First-principles data

r2SCAN predicts that Ta$_{4}$Cu$_{2}$Ni intermetallic in Cmmm has a mean distance from Ni to its 4 nearest neighbours of 2.447 Å.